DFT results

Al(CH3)2 adsorbed on Al/Rh-terminated RhAl(110) precovered with 5.9 Cl per nm², 1.01 nm² cell; rev-vdW-DF2; shortest Al-Rh distance (adsorbate Al, surface Rh): 2.59 Å; minimum Al(ads)-Al(surf) bond distance: 2.88 Å; shortest C-Rh distance (adsorbate C, surface Rh): 2.30 Å; max. Al-C bond length (adsorbate): 2.14 Å; max. C-H bond length (adsorbate): 1.11 Å